| Formula | Space group | Case | Theory | Average DOS within approximately ±0.4 eV of the Fermi level [states/eV per atom] |
|---|---|---|---|---|
| PtSi<sub>2</sub> | Pnnm, no. 58 | tin-on-platinum substitution, sublattice concentration 1/8 | r2SCAN+rVV10+SOC | 0.253 |
| C<sub>2</sub>SiW | R3m, no. 160 | neutral carbon vacancy (4-fold site), supercell size: 28 atoms | GGA-PBEsol | 0.403 |